Simulation summary

Formula; Space group; Case; Method; Remark; Work function [eV]; expt.
In2Ba4O (001) surface; I41/amd; 15.2-Å-thick slab; HISS; -; 2.5; -
Hg; P63/mmc; (10-11) surface, 10.0 Å film; mBEEF; -; 4.4; Hg (solid, R-3m): work function 4.49 eV (83 to 234 K, photoelectric threshold)
ordered Rb0.5K0.5Au (010) surface; Amm2; 14.1-Å-thick slab; r2SCAN; -; 2.4; -
W3MoS4Te4; -; Cl substituting for S (site 2 of 2) in a sheet, 1 in 12; HSE06; doubtful; 3.9; -
Ti2W; I4/mmm; (110) surface, 13.5 Å film; r2SCAN; -; 4.6; -
SnAu3In (001) surface; Pmmn; 9.8-Å-thick slab; PBEsol+D3(BJ); -; 4.3; -
SnInAu2Ba; -; (100)-oriented film, ~9 Å thick, outermost Au replaced by Pd; r2SCAN; -; 3.7; -
Ni2Y2Se (10-11) surface; R-3m; 13.4-Å-thick slab; BEEF-vdW; -; 3.0; -
Zn2Ni6Pt (100) surface; C2/m; 7.6-Å-thick slab; PBEsol; -; 4.5; -
InAg4Au (11-20) surface; P3m1; 8.9-Å-thick slab; HSE06; -; 4.1; -
Sn4CuCo2 (10-11) surface; R-3m; 10.5-Å-thick slab; HSE06; -; 4.4; -
Be4B; P4/nmm; (100) surface, 10.0 Å film; rev-vdW-DF2; -; 5.0; -